Calculated properties

Cu1 O3 Ti1 (space group P-1) by r2SCAN+U -> maximum local magnetic moment 0.71 μB, magnetisation μ0M 0.00 T, E(lowest non-FM order) − E(FM) -5 meV per magnetic atom
As36 Ga18 In16 Mn1 Si1 (space group Pm) by r2SCAN+rVV10 -> maximum local magnetic moment 4.11 μB, magnetisation μ0M 0.00 T, E(lowest non-FM order) − E(FM) -5 meV per magnetic atom
Al1 Ni1 O2 (space group C2/m) by r2SCAN -> maximum local magnetic moment 0.85 μB, magnetisation μ0M 0.00 T, E(lowest non-FM order) − E(FM) -18 meV per magnetic atom
Na1 O2 Tc1 (space group R-3m) by r2SCAN (remark: the magnetic order is undecided) -> maximum local magnetic moment 1.32 μB, magnetisation μ0M 0.53 T, Fermi-level spin polarization magnitude 100 %, E(lowest non-FM order) − E(FM) 1 meV per magnetic atom
Fe1 Ge2 Mn3 (space group Ibam) by r2SCAN -> maximum local magnetic moment 3.72 μB, magnetisation μ0M 0.00 T, Fermi-level spin polarization magnitude 0.00 %, E(lowest non-FM order) − E(FM) -18 meV per magnetic atom
Cr2 Ni1 O7 (space group C2/c) by r2SCAN+U -> maximum local magnetic moment 1.68 μB, magnetisation μ0M 0.00 T, E(lowest non-FM order) − E(FM) -6 meV per magnetic atom
L12 Ni₃Pt (space group Pm-3m) by r2SCAN -> maximum local magnetic moment 0.91 μB, magnetisation μ0M 0.70 T, Fermi-level spin polarization magnitude 76 %, E(lowest non-FM order) − E(FM) 83 meV per magnetic atom [experiment: saturation moment per atom = 0.415 μB (Cu3Au type, 0 K, ordered state)]
O20 Ti1 V19 (space group P-1) by r2SCAN+U -> maximum local magnetic moment 2.21 μB, magnetisation μ0M 0.00 T
ScCo2Sb (space group Fm-3m) by r2SCAN -> maximum local magnetic moment 1.27 μB, magnetisation μ0M 0.39 T, Fermi-level spin polarization magnitude 100 %, E(lowest non-FM order) − E(FM) 146 meV per magnetic atom
Ni1 Pd1 V6 (space group Pm-3) by r2SCAN -> maximum local magnetic moment 0.69 μB, magnetisation μ0M 0.00 T, Fermi-level spin polarization magnitude 0.00 %, E(lowest non-FM order) − E(FM) -17 meV per magnetic atom
Ba4 Ca1 Ga2 Sb1 (space group I4/mcm) by r2SCAN -> maximum local magnetic moment 0.13 μB, magnetisation μ0M 0.04 T, Fermi-level spin polarization magnitude 99 %
Co1 Mg1 Pt2 (space group P4/mmm) by r2SCAN -> maximum local magnetic moment 2.18 μB, magnetisation μ0M 0.00 T, Fermi-level spin polarization magnitude 0.00 %, E(lowest non-FM order) − E(FM) -93 meV per magnetic atom
Al2 Cu1 F15 In2 (space group P-1) by r2SCAN+rVV10 -> maximum local magnetic moment 1.17 μB, magnetisation μ0M 0.00 T, E(lowest non-FM order) − E(FM) -122 meV per magnetic atom
FePd6Pb2 (space group I4/mmm) by r2SCAN (remark: the magnetic order is undecided) -> maximum local magnetic moment 3.49 μB, magnetisation μ0M 0.30 T, Fermi-level spin polarization magnitude 25 %, E(lowest non-FM order) − E(FM) -2 meV per magnetic atom
Co1 Mn1 N2 (space group I-42d) by r2SCAN -> maximum local magnetic moment 2.22 μB, magnetisation μ0M 0.00 T, Fermi-level spin polarization magnitude 97 %
Al1 La3 N3 Sr1 (space group I4mm) by r2SCAN (remark: the magnetic order is undecided) -> maximum local magnetic moment 0.05 μB, magnetisation μ0M 0.04 T, Fermi-level spin polarization magnitude 4 %
Cu3 Ni9 O1 (space group P-31m) by r2SCAN -> maximum local magnetic moment 1.02 μB, magnetisation μ0M 0.00 T, Fermi-level spin polarization magnitude 0.00 %, E(lowest non-FM order) − E(FM) -15 meV per magnetic atom
Ga6 In1 Nb1 Sb8 (space group F-43m) by r2SCAN+rVV10 -> maximum local magnetic moment 1.24 μB, magnetisation μ0M 0.00 T, E(lowest non-FM order) − E(FM) -28 meV per magnetic atom
LiMn2Si2Te6 (space group R3) by r2SCAN -> maximum local magnetic moment 4.33 μB, magnetisation μ0M 0.00 T, Fermi-level spin polarization magnitude 0.00 %, E(lowest non-FM order) − E(FM) -7 meV per magnetic atom
Ba2MnO3I (space group P4/nmm) by r2SCAN+rVV10 (remark: the magnetic order is undecided) -> maximum local magnetic moment 3.28 μB, magnetisation μ0M 0.33 T, Fermi-level spin polarization magnitude 100 %, E(lowest non-FM order) − E(FM) 0.0 meV per magnetic atom
Co1 Ge1 O6 Te1 (space group Cm) by r2SCAN+U -> maximum local magnetic moment 2.59 μB, magnetisation μ0M 0.00 T, E(lowest non-FM order) − E(FM) -5 meV per magnetic atom
Mn2HfO7 (space group Pa-3) by r2SCAN -> maximum local magnetic moment 1.31 μB, magnetisation μ0M 0.00 T, E(lowest non-FM order) − E(FM) -79 meV per magnetic atom
Ca6 Mn5 O18 Ti1 (space group P2₁/c) by r2SCAN+U (remark: the magnetic order is undecided) -> maximum local magnetic moment 2.55 μB, magnetisation μ0M 0.00 T, E(lowest non-FM order) − E(FM) -16 meV per magnetic atom
O3 Sc1 Th1 (space group Pnma) by r2SCAN+rVV10 -> maximum local magnetic moment 0.28 μB, magnetisation μ0M 0.17 T, Fermi-level spin polarization magnitude 17 %, E(lowest non-FM order) − E(FM) 8 meV per magnetic atom
Cr1 O5 Sr3 (space group P4/nmm) by r2SCAN+U -> maximum local magnetic moment 1.52 μB, magnetisation μ0M 0.00 T, E(lowest non-FM order) − E(FM) -0.7 meV per magnetic atom
Co3 Sb3 Sc1 Zr2 (space group Imm2) by r2SCAN (remark: the magnetic order is undecided) -> maximum local magnetic moment 0.29 μB, magnetisation μ0M 0.05 T, Fermi-level spin polarization magnitude 56 %, E(lowest non-FM order) − E(FM) 1 meV per magnetic atom
Mn1 Mo5 O36 Y18 (space group P1) by r2SCAN+U (remark: the magnetic order is undecided) -> maximum local magnetic moment 4.24 μB, magnetisation μ0M 0.04 T, E(lowest non-FM order) − E(FM) -5 meV per magnetic atom
KLaCo3Ge3 (space group P4/nmm) by r2SCAN+rVV10 -> maximum local magnetic moment 1.29 μB, magnetisation μ0M 0.00 T, Fermi-level spin polarization magnitude 0.00 %, E(lowest non-FM order) − E(FM) -34 meV per magnetic atom
Gd2O2(CO3) (space group Pnma) by r2SCAN -> maximum local magnetic moment 6.87 μB, magnetisation μ0M 0.00 T, E(lowest non-FM order) − E(FM) -3 meV per magnetic atom
Cl16 Li31 Mn1 O7 P1 (space group P4mm) by r2SCAN (remark: the magnetic order is undecided) -> maximum local magnetic moment 4.04 μB, magnetisation μ0M 0.07 T, E(lowest non-FM order) − E(FM) -1 meV per magnetic atom
Al1 In11 Mn1 Sb24 Sn6 Zn5 (space group P1) by r2SCAN+rVV10 -> maximum local magnetic moment 4.24 μB, magnetisation μ0M 0.00 T, E(lowest non-FM order) − E(FM) -2 meV per magnetic atom
Fe1 Li1 O4 V1 (space group Pnma) by r2SCAN+U -> maximum local magnetic moment 3.42 μB, magnetisation μ0M 0.00 T, E(lowest non-FM order) − E(FM) -26 meV per magnetic atom